cubic ScAl (space group Pm-3m, #221), freestanding 0.84 nm thick membrane with (100) surface orientation, made, 5 atomic layers, Al-terminated on both sides, T = 300 K, transport along [010] / PBEsol on rescaled r²SCAN geometries (remark: not checked against measurements) / ballistic conductance per width (Fermi level shifted by -0.2 eV) 5.23 G₀/nm / ballistic conductance per width (Fermi level shifted by -0.1 eV) 5.32 G₀/nm / ballistic conductance per width (Fermi level shifted by +0.1 eV) 4.20 G₀/nm / ballistic conductance per width (Fermi level shifted by +0.2 eV) 3.60 G₀/nm
cubic Ir (iridium) (space group Fm-3m, #225), freestanding 5.01 nm thick membrane with (100) surface orientation, made, number of atomic layers: 26, T: 300 K, transport axis: [001] / PBEsol on rescaled r²SCAN geometries (remark: not checked against measurements) / ballistic conductance per width 113 G₀/nm / ballistic conductance per cross-sectional area 1.75 ×10¹⁵ S/m² / ratio to the bulk's ballistic conductance per area 0.852 / ratio to the bulk's conductivity (at the same constant relaxation time) 0.728
Pt2Al3 (space group P-3m1), free-standing 1.9 nm thick (10-10) film, 16 atomic layers, both faces Al-terminated, 300 K, current along [0001] / PBEsol + non-self-consistent spin-orbit coupling on rescaled r²SCAN geometries (remark: not checked against measurements) / ballistic conductance per width (Fermi level shifted by -0.2 eV) 7.13 G₀/nm / ballistic conductance per width (Fermi level shifted by -0.1 eV) 6.29 G₀/nm / ballistic conductance per width (Fermi level shifted by +0.1 eV) 5.43 G₀/nm / ballistic conductance per width (Fermi level shifted by +0.2 eV) 5.20 G₀/nm
tetragonal Al3Zr (zirconium trialuminide) (space group I4/mmm, #139), freestanding 0.44 nm thick membrane with (101) surface orientation, made, D0₂₃, 9 atomic layers, symmetric Al termination, cleaved 0.49 Å above the next Al plane, 300 K, transport along [1-1-1] / PBEsol on rescaled r²SCAN geometries (remark: not checked against measurements; the relaxation wasn't fully converged; functionals differ widely on its moments) / ballistic conductance per width 3.21 G₀/nm / ballistic conductance per cross-sectional area 0.569 ×10¹⁵ S/m² / ratio to the bulk's ballistic conductance per area 1.81 / ratio to the bulk's conductivity (at the same constant relaxation time) 0.801